Ti$_4$WC$_5$ (R-3m), under biaxial strain of +1.6% in the (0001) plane, other dimensions fixed; DFT (PBE); calculated band gap 0.0 eV